Simulation summary

[r2SCAN+rVV10] one Sc atom on a substrate-free 1T-HfS2 single layer with an isolated S vacancy in the upper atomic plane of S, landing site when arriving from above, periodic 47-atom sheet (remark: the spin state depends on the k-mesh): highest occupied level relative to vacuum on the atom side = -4.50 eV, LUMO energy referenced to vacuum at the atom-bearing face = -4.36 eV
[HSE06+rVV10 on r2SCAN+rVV10 geometries] one Y atom on substrate-free monolayer 1H-MoTe2 with an isolated O_Te point defect in the top Te sublayer, landing site when arriving from above, periodic 63-atom sheet: highest occupied level relative to vacuum on the atom side = -4.31 eV, LUMO energy referenced to vacuum at the atom-bearing face = -3.39 eV